We ran DFT-r2SCAN on ZrO2 (Pca21) (polar orthorhombic structure, axes b < c < a, in shear on (110) along [001], other stresses relaxed) and found that its interatomic distance of the most elongated Zr-O neighbor pair at 7.9% applied shear strain is 2.462 Å.